1. V2AlC (P63/mmc, hexagonal), keeping the Ta2AlC lattice: LDA mean density of states in a window of roughly ±0.2 eV centred on EF 0.736 states/eV per atom